Simulation summary

* Pt₂Cu₃Ag₃ (Fmmm): MS0 formation energy 0.03 eV per atom
* HfNbSi2CGe3 (Cm): MACE-MPA-0 (machine-learned potential) formation energy 0.05 eV per atom
* CuAuIn₂S₄ (I4̄): DFT-r2SCAN formation energy -0.53 eV per atom
* RhCuAl6 (P4/mmm): MACE-MPA-0 (machine-learned potential) formation energy -0.28 eV per atom